Compound	System	Theory	Remark	Increase in infrared intensity per cell (equivalent single line of the same height) [km/mol]
amorphous SiO2 with 4.1 OH per nm²	gain peak (mostly the N-C stretch of CH3 bonded to N) in the infrared difference spectrum (after less before, reacting groups only, field normal to the surface, 20 cm-1 line width) of the step O-H* + Hf(NEtMe)4 → O-Hf(NEtMe)3* + HNEtMe, 1.5 nm² cell	r²SCAN+rVV10	not checked against measurements; one small patch, and a learned potential made the glass; the product may have lower forms	26
otherwise H-saturated Si(110) surface	gain peak (mostly the Si-H stretch of SiH bonded to three Si) in the infrared difference spectrum (after less before, reacting groups only, field normal to the surface, 20 cm-1 line width) of the step NH3(g) → NH2* + H* (at two bonded surface atoms (bare Si and bare Si)), cell covering 1.3 square nanometres	r²SCAN+rVV10	not checked against measurements; this method's intensities are noisy on Si and Ge, and weak ones by twofold or more; the product may have lower forms	9.0
β-Si3N4(0001) with 6.0 NH2 and 6.0 NH per nm²	gain peak (mostly the scissor of NH2 bonded to Hf and Si) in the infrared difference spectrum (after less before, reacting groups only, field normal to the surface, 20 cm-1 line width) of the step N-HfCl3* + NH3 → N-HfCl2(NH2)* + HCl (earlier: HfCl4 binds at N-H and loses Cl as HCl), 1.5 nm² cell	r²SCAN+rVV10	not checked against measurements; the product may have lower forms	13